First-principles data

| Compound | Space group | Method | Lowest zone-centre optic mode frequency (negative when imaginary) [cm-1] | ⟨ε$_{∞}$⟩ | n$_{∞}$ (orientational average) | Birefringence (n$_{e}$ − n$_{o}$) |
|---|---|---|---|---|---|---|
| tetragonal lithium aluminum ditelluride | I$\bar{4}$2d | PBEsol | 45.38 | 6.302 | 2.510 | 0.066 |